Calculated properties

A H interstitial in zinc selenide (ZnSe) (defect charge -1, point group C2v) was studied in RPBE at r2SCAN's lattice (remark: the structure may be metastable in r2SCAN), where its mean bond length d_H–Zn from the defect H to its 2 nearest Zn atoms (64-atom host supercell, 1×1×1 k-mesh) equals 1.769 angstrom. Within RPBE at r2SCAN's lattice, the vacancy–H complex (v_S–H_i) in zinc-blende ZnS (defect charge +1, point group C2v) is found to have a mean bond length d_H–Zn from the defect H to its 2 nearest Zn atoms (64-atom host supercell, 1×1×1 k-mesh) of 1.786 angstrom.